orthorhombic Al4PtCoRu2 [Cmmm, No. 65], neutral Co-site vacancy, 32-atom cell, from the pure elements / PET-OMat-S (machine-learned potential) / E_f 1.27 eV
triclinic CrSr2BaF8 [P-1, No. 2], neutral Cu interstitial, 36-atom cell, from the pure elements / r²SCAN / E_f 2.95 eV
La2Pd2Bi [P4/mbm], neutral La vacancy, 30-atom cell, from the pure elements / r²SCAN / E_f 3.40 eV
Sn3Si7 [Imm2], neutral Si vacancy (site 1 of 7), 30-atom cell, Sn-rich / rev-vdW-DF2 (remark: doubtful: it includes the strain energy of another functional's geometry) / E_f 2.99 eV
tetragonal ordered PbSe0.75Te0.25 [I4/mmm, No. 139], neutral Se-on-Te antisite defect, 32-atom cell, from the pure elements / GGA-PBEsol / E_f -0.51 eV
Ag2CuAlSe4 [I-4], neutral Se-on-Ag antisite (site 1 of 2), 32-atom cell, from the pure elements / r2SCAN+D3(BJ)-ATM (remark: doubtful: it includes the strain energy of another functional's geometry) / E_f 1.00 eV
cubic CdMn7O12 [Im-3, No. 204], neutral O-site vacancy, 40-atom cell, from the pure elements / SOGGA (remark: doubtful: it includes the strain energy of another functional's geometry) / E_f 3.93 eV
tetragonal NiWTi2 [P4/mmm, No. 123], neutral W-site vacancy, 32-atom cell, from the pure elements / GGA-PBEsol / E_f 2.02 eV
Pb8S4Se3Te [P-1], neutral Pb vacancy (site 2 of 4), 32-atom cell, from the pure elements / r²SCAN / E_f 2.41 eV
rhombohedral Mo2W5 [R-3m, No. 166], neutral W-site vacancy (next to 4 Mo and 4 W), 28-atom cell, W-rich / rMS-RPBEl (remark: doubtful: it includes the strain energy of another functional's geometry) / E_f 3.52 eV
Ru3Pt4NiAl4 [Cm], neutral Al vacancy (next to 4 Pt and 3 Ru), 36-atom cell, from the pure elements / r2SCAN+SOC (remark: doubtful: it includes the strain energy of another functional's geometry) / E_f 3.25 eV
triclinic Hg6CdTe7 [P1, No. 1], neutral Cd-on-Hg antisite defect (site 4 of 6), 28-atom cell, from the pure elements / r²SCAN (remark: doubtful: it includes the strain energy of another functional's geometry) / E_f -0.72 eV
orthorhombic ordered Si0.5Ge0.375Sn0.125 [Amm2, No. 38], neutral Si-on-Sn antisite defect, 32-atom cell, from the pure elements / GAM (remark: doubtful: it includes the strain energy of another functional's geometry) / E_f -0.96 eV
monoclinic La2Be2O5 [C2/c, No. 15], neutral O-site vacancy (site 3 of 4), 36-atom cell, from the pure elements / r²SCAN / E_f 6.98 eV
tetragonal Zn2MgO3 [I-4m2, No. 119], neutral H interstitial, 30-atom cell, from the pure elements / SevenNet-0 (machine-learned potential) / E_f 1.02 eV
trigonal ordered W0.5Mo0.5Se0.75Te1.25 [P3m1, No. 156], neutral Te-site vacancy (site 1 of 5), 36-atom cell, from the pure elements / r2SCAN+rVV10 / E_f 2.76 eV
hexagonal ordered Sr0.5Ca0.5Pd2In [P-6m2, No. 187], neutral In-site vacancy, 32-atom cell, from the pure elements / r2SCAN+SOC (remark: doubtful: it includes the strain energy of another functional's geometry) / E_f 2.42 eV
Ca2PdNi3As4 [P-4m2], neutral Ni vacancy (4-fold site), 30-atom cell, from the pure elements / HSE (remark: doubtful: it includes the strain energy of another functional's geometry) / E_f 0.64 eV
trigonal Nb10Si7 [P-31m, No. 162], neutral Nb-site vacancy (site 2 of 3), 34-atom cell, Nb-rich / r2SCAN+SOC / E_f 2.42 eV
ScHfZr2 [P4/mmm], neutral Sc vacancy, 32-atom cell, from the pure elements / vdW-DF-cx (remark: doubtful: it includes the strain energy of another functional's geometry) / E_f 2.65 eV
tetragonal Sn4AgPt3Sr2 [P-4m2, No. 115], neutral Sn-site vacancy (site 3 of 3), 30-atom cell, from the pure elements / HSE (remark: doubtful: it includes the strain energy of another functional's geometry) / E_f 1.42 eV
Cu2InAlO4 [Pmma], neutral In interstitial, 32-atom cell, from the pure elements / AM05 (remark: doubtful: it includes the strain energy of another functional's geometry) / E_f 3.40 eV
CaMgCu [P4/nmm], neutral Ca vacancy, 48-atom cell, from the pure elements / r²SCAN / E_f 2.02 eV
trigonal PtIrBaO6 [P312, No. 149], neutral Pt self-interstitial, 27-atom cell, from the pure elements / LAK (remark: doubtful: it includes the strain energy of another functional's geometry) / E_f 0.45 eV